Calculations on monoclinic Hf$_3$TiN$_4$Se$_2$ (space group Cm) with r2SCAN yield a mean distance from Ti to its 4 nearest neighbours of 2.011 Å and a mean distance from Hf to its 4 nearest neighbours of 2.140 Å.